Simulation summary

DFT-r2SCAN gives triclinic La16NiAu23Al7At (space group P1) a net magnetic moment of 0.0 μB/atom. DFT-r2SCAN predicts that hexagonal diamond Si (space group P63/mmc) has a net magnetic moment of 0.0 μB/atom. DFT-r2SCAN gives monoclinic KSc20Se30 (space group P2/m) a net magnetic moment of 0.0 μB/atom. r²SCAN+rVV10 predicts that orthorhombic Zr3Si3TeSe2 (space group Pmmn) has a net magnetic moment of 0.0 μB/atom. DFT-r2SCAN predicts that Nb15VMn15Be (space group R3m) has a net magnetic moment of 0.0 μB/atom. DFT-r2SCAN predicts that tetragonal BiInO3 (space group I4/m) has a net magnetic moment of 0.0 μB/atom. r²SCAN+rVV10 gives Sc4Sn3 (space group I-43d) a net magnetic moment of 0.0 μB/atom. r²SCAN+rVV10 predicts that Mg2TeSe (space group P63/mmc) has a net magnetic moment of 0.0 μB/atom. DFT-r2SCAN predicts that rhombohedral CsSc4Zr3N8 (space group R-3m) has a net magnetic moment of 0.0 μB/atom. DFT-r2SCAN predicts that rhombohedral Pt3In5 (space group R-3m) has a net magnetic moment of 0.0 μB/atom. DFT-r2SCAN predicts that Ni4AlSi3 (space group R3) has a net magnetic moment of 0.0 μB/atom. r²SCAN+rVV10 predicts that tetragonal NbReO6 (space group P-421m) has a net magnetic moment of 0.0 μB/atom. DFT-r2SCAN predicts that K3Nb3O6(BO3)2 (space group Pmc21) has a net magnetic moment of 0.0 μB/atom. DFT-r2SCAN gives trigonal Zr20Cd7Ga5N12 (space group P3m1) a net magnetic moment of 0.0 μB/atom. DFT-r2SCAN gives rhombohedral RbYU2O8 (space group R-3m) a net magnetic moment of 0.0 μB/atom. r²SCAN+rVV10 predicts that trigonal ZrTe2 (space group P-3c1) has a net magnetic moment of 0.0 μB/atom. DFT-r2SCAN gives cubic PtInSb (space group F-43m) a net magnetic moment of 0.0 μB/atom. DFT-r2SCAN predicts that monoclinic PtSi2 (space group P21/c) has a net magnetic moment of 0.0 μB/atom. DFT-r2SCAN predicts that monoclinic Ni45IrTe32 (space group Pm) (remark: the magnetic order is undecided) has a net magnetic moment of 0.1 μB/atom. DFT-r2SCAN gives orthorhombic InSe (space group Pnnm) a net magnetic moment of 0.0 μB/atom. DFT-r2SCAN gives rhombohedral Na2CaAu3As3 (space group R-3c) a net magnetic moment of 0.0 μB/atom. DFT-r2SCAN gives trigonal YThO3I (space group P-3m1) a net magnetic moment of 0.0 μB/atom. DFT-HSE06 predicts that Na2CuSbSe4 (space group I-4) has a net magnetic moment of 0.0 μB/atom. DFT-r2SCAN predicts that rhombohedral K2HF (space group R-3m) has a net magnetic moment of 0.0 μB/atom.